Crystal; Symmetry; System; Functional; Average volume per atom [Å3/atom]
SrMoO3; Imma; -0.75% uniaxial strain along [001]; HSE06; 12.3
RuCu4Ni4; I4/mmm; -; HSE06; 12.0
Sr3Al2Sn4; C2/m; -; r2SCAN; 29.7
MgBeZn4S6; Cm; uniaxially strained by +1% along [100]; r2SCAN; 19.2
ordered GaTe0.5S0.5; P3m1; ordered, space group P3m1, 17% unlike pairs; HSE06+D3; 26.4
Hf3FeRh2; P4/mmm; ε_biax = +2.4% in the (001) plane; r2SCAN; 17.0
CuSnS3; P21/m; -; rev-vdW-DF2; 22.4
Rb2ZnCl2Br2; I4/mmm; -; optPBE-vdW; 31.0